formula  space group  system  method  remark  result
WMoS$_{2}$Se$_{2}$  No. 187  uniaxially strained by +2% along [1$\bar{1}$00]  PBE+D3(BJ)  -  E$_{strain}$ 4.590 meV/atom; uniaxial stress (+ tensile, − compressive) 3.909 GPa
Hf$_{2}$ZrTiSi$_{4}$  No. 6  +0.8% equibiaxial strain in (010)  PET-OMAD-S (machine-learned potential)  -  E$_{strain}$ 1.606 meV/atom; ⟨σ$_{∥}$⟩ (tension positive) 1.935 GPa
CoGa$_{3}$  No. 136  uniaxially strained by +2% along [100]  SevenNet-l3i5 (machine-learned potential)  -  E$_{strain}$ 1.636 meV/atom; uniaxial stress (+ tensile, − compressive) 1.653 GPa
Ta4SeTe  -  sheet, +2.25% uniaxial strain in its plane, at right angles to a shortest lattice vector, other dimensions held  PBE  -  E$_{strain}$ 4.347 meV/atom; uniaxial stress (tension positive) 3.363 N/m
BaSrTi2O6  Fm-3m  +3% biaxial strain in the (001) plane, other dimensions held  WC  -  E$_{strain}$ 27.30 meV/atom; ⟨σ$_{∥}$⟩ (tension positive) 10.99 GPa
TiSi$_{2}$C$_{3}$  No. 119  -1% equibiaxial strain in (001)  r2SCAN  -  E$_{strain}$ 2.590 meV/atom; ⟨σ$_{∥}$⟩ (tension positive) -3.739 GPa
wurtzite indium phosphide  No. 186  +3.6% axial strain along [0001] at fixed cross-section  Vashishta (force field)  -  E$_{strain}$ 13.43 meV/atom; uniaxial stress (+ tensile, − compressive) 4.528 GPa
PdNi3Si4  Pm  +2% uniaxial strain along [001]  GFN1-xTB (tight binding)  doubtful: it relaxed to a cell whose proportions differ from the given one's by over 8%  E$_{strain}$ 1.425 meV/atom; uniaxial stress (+ tensile, − compressive) 1.390 GPa